Simulation summary

## the gas-phase ion-pair formation e⁻ + NbEtCl4 → NbCl4⁻ + C2H5⁺ + e⁻
ωB97M-V//ωB97X-D3(BJ) results
remark: not checked against measurements; far from the other functionals
thermochemical threshold energy at 0 K: 6.77 eV

## gas-phase ion-pair formation e⁻ + ZnMe(NHtBu) → Zn(NHtBu)⁺ + CH3⁻ + e⁻
PBE0-D3(BJ)//ωB97X-D3(BJ) results
remark: not checked against measurements
thermochemical threshold energy at 0 K: 10.54 eV

## dipolar dissociation (DD) channel e⁻ + Ir(O)H2 → H⁻ + [Ir(O)H]⁺ + e⁻ (gas phase)
B2GP-PLYP-D3(BJ)//ωB97X-D3(BJ) results
remark: not checked against measurements
thermochemical threshold energy at 0 K: 11.81 eV

## the gas-phase dissociative ionization e⁻ + Ag(CO) → Ag + CO⁺ + 2 e⁻
PBE0-D3(BJ)//ωB97X-D3(BJ) results
remark: not checked against measurements
thermochemical threshold energy at 0 K: 14.08 eV

## gas-phase ion-pair formation e⁻ + Ru(CO)4(thf) → Ru(CO)3(thf)⁻ + CO⁺ + e⁻, thf: tetrahydrofuran
B2GP-PLYP-D3(BJ)//ωB97X-D3(BJ) results
remark: not checked against measurements
thermochemical threshold energy at 0 K: 14.18 eV

## gas-phase dissociative electron attachment e⁻ + BMe(OMe)2 → B(OMe)2⁻ + CH3
ωB97M-V//ωB97X-D3(BJ) results
remark: not checked against measurements
thermochemical threshold energy at 0 K: 4.05 eV

## dipolar dissociation (DD) channel e⁻ + RuOF2 → O⁻ + [RuF2]⁺ + e⁻ (gas phase)
PBE0-D3(BJ)//ωB97X-D3(BJ) results
remark: not checked against measurements
thermochemical threshold energy at 0 K: 12.86 eV

## gas-phase dissociative electron attachment e⁻ + Mo(CO)4(SMe2) → Mo(CO)3(SMe2)⁻ + CO
B2GP-PLYP-D3(BJ)//ωB97X-D3(BJ) results
remark: not checked against measurements
thermochemical threshold energy at 0 K: 0.65 eV

## e + CHFClBr → H + CFClBr+ + 2e (dissociative ionization, gas phase)
PBE0-D3(BJ)//ωB97X-D3(BJ) results
thermochemical threshold energy at 0 K: 12.05 eV

## gas-phase dissociative ionization e⁻ + PhCHO → Ph + HCO⁺ + 2 e⁻, parent molecule: benzaldehyde
B2GP-PLYP-D3(BJ)//ωB97X-D3(BJ) results
remark: this method's mean absolute error is over its lab check's limit
thermochemical threshold energy at 0 K: 12.38 eV

## gas-phase dissociative ionization e⁻ + Ru(EtCp)(CO)2 → Ru(EtCp)(CO)⁺ + CO + 2 e⁻
r²SCAN-D4//ωB97X-D3(BJ) results
remark: not checked against measurements
thermochemical threshold energy at 0 K: 8.95 eV

## reaction AlCl(OH)(g) + e⁻ → AlCl⁻(g) + OH(g)
PBE0-D3(BJ)//ωB97X-D3(BJ) results
remark: not checked against measurements
thermochemical threshold energy at 0 K: 3.12 eV